Computed values

[PBEsol] Cd4Zn3S6Se (R3m, #160), -0.5% biaxial strain in the (0001) plane: cell volume per atom = 22.6 Å³/atom
[rigid-ion Morse (force field)] Al2Si2O7 (C2/m, #12) (remark: doubtful: it relaxed to a cell whose proportions differ from the given one's by over 8%): cell volume per atom = 10.0 Å³/atom
[HSE06] Cs2As2TeSSe4 (P1) (remark: doubtful: it relaxed to a cell whose proportions differ from the given one's by over 8%): cell volume per atom = 37.3 Å³/atom
[HSE06] MoGa3 (Pm-3m): cell volume per atom = 15.5 Å³/atom